First-principles data

[DD-RSH-CAM] alpha-NbO2 (I41/a), C on O's site, on the 16f site with 3 Nb neighbours at a mean 2.04 Å: nearest-neighbour distance d_NN of C (neighbour: Nb), charge 0 = 1.93 Å, displacement of C from the lattice site in charge state 0 = 0.17 Å, nearest-neighbour distance d_NN of C (neighbour: Nb), charge -1 = 1.95 Å, displacement of C from the lattice site in charge state -1 = 0.15 Å, nearest-neighbour distance d_NN of C (neighbour: Nb), charge -2 = 1.91 Å, displacement of C from the lattice site in charge state -2 = 0.23 Å